DFT results

Task: estimate the r2SCAN result for ZrPd12Au6 [R-3].
Answer: shortest Pd–Pd distance 2.78 angstrom, nearest-neighbour bond length d(Pd–Au) 2.80 angstrom and nearest-neighbour bond length d(Zr–Pd) 2.80 angstrom

Task: estimate the r2SCAN shifted to the HSE06 gap result for Cr2S3 [P-3].
Answer: calculated absorption edge offset above Eg 0.00 eV, energy at which direct absorption first reaches 10 per micrometre 1.76 eV, direct contribution to the absorption coefficient at 589 nm 22 per μm and ideal solar cell efficiency η (thickness L = 0.5 μm, direct absorption) 33.2 %